Calculated properties

* largely disordered LuPt in contact with amorphous alumina: DFT (r2SCAN) (remark: a learned potential made the glass; this method failed its lab check) effective work function 3.534 eV
* Cu3Pt in contact with amorphous zirconia: DFT (r2SCAN) (remark: a learned potential made the glass; this method failed a lab check: effective work function on HfO₂) effective work function 4.476 eV
* crystalline Hf3Nb in contact with amorphous alumina, with 4.5 interfacial O atoms per nm²: DFT (r2SCAN) (remark: a learned potential made the glass; this method failed its lab check) effective work function 3.783 eV
* crystalline molybdenum in contact with amorphous hafnium silicate, with 4.5 interfacial O atoms per nm²: DFT (r2SCAN) (remark: a learned potential made the glass; this method failed its lab check) effective work function 4.405 eV
* Y3Ru in contact with amorphous zirconia: DFT (r2SCAN) (remark: a learned potential made the glass; this method failed a lab check: effective work function on HfO₂) effective work function 3.518 eV
* largely disordered Tc3Ca in contact with amorphous zirconia, with 2 interfacial O atoms per nm²: DFT (r2SCAN) (remark: a learned potential made the glass; this method failed its lab check) effective work function 3.527 eV
* Co3Tc in contact with amorphous silica: DFT (r2SCAN) (remark: a learned potential made the glass) effective work function 4.218 eV, Φm,vac (separated metal slab) 4.415 eV, work of adhesion Wad for rigid separation 0.824 J/m^2
* Fe3Lu in contact with amorphous zirconia: DFT (r2SCAN) (remark: a learned potential made the glass; this method failed a lab check: effective work function on HfO₂) effective work function 3.712 eV